low-density a-InGaZnO4 (ρ = 4.75 g/cm³), O atom (bonded to 2 In and 1 Zn at 2.00 to 2.06 Å), defect-free, melt-quenched sample 1 by r²SCAN (remark: such values missed their lab check; a learned potential made the glass) → ¹⁷O quadrupole coupling constant (C_Q) 4.18 MHz, electric field gradient asymmetry parameter 0.64